First-principles data

[r²SCAN] CrB2 (Immm), no spin: formation energy = -0.23 eV/atom; vs measured: CrB2 (P6/mmm): formation enthalpy -130 kJ/mol (298 K)
[r²SCAN] IrSbTe (P213): formation energy = -0.48 eV/atom
[r²SCAN+rVV10] PtSnTe (P213): formation energy = -0.57 eV/atom
[r²SCAN+rVV10] scheelite-type KReO4: formation energy = -2.06 eV/atom; vs measured: formation enthalpy -1.897 eV/atom (tetragonal)
[HSE06] δ-SrSiO3: formation energy = -3.11 eV/atom; vs measured: SrSiO3 (C2/c): formation enthalpy -1633.9 kJ/mol (298 K)
[r²SCAN] Ba7SrBi16O48 (P-31m): formation energy = -1.49 eV/atom
[r²SCAN+rVV10] HgGa4As4S (Cm): formation energy = -0.41 eV/atom
[r²SCAN] MgSn2O5 (Cmcm): formation energy = -2.10 eV/atom
[HSE06+D3] Li2CdSnTe4 (I-42m): formation energy = -0.62 eV/atom
[r²SCAN] CeRh3 (Pm-3m): formation energy = -0.66 eV/atom
[r²SCAN] BaBe2N2 (I4/mcm): formation energy = -1.15 eV/atom
[r²SCAN+rVV10] 2H-VSe2: formation energy = -0.85 eV/atom